Computed values

r2SCAN predicts that trigonal C3GePb8 [No. 156] has a density of 9.258 g/cm³, a mean distance to the nearest neighbour of 2.453 Å, a lattice constant a of 3.647 Å, a lattice constant c of 27.51 Å and a mean distance from the Pb site to its first shell of neighbours of 2.873 Å. PBEsol predicts that tetragonal Ag2LiPt5 [No. 139] (+3% (001) biaxial strain) has a density of states within about 0.2 eV of the Fermi level of 0.655 states/eV per atom, an energy relative to the unstrained cell of 17.50 meV/atom and a mean in-plane stress, positive in tension of 6.036 GPa.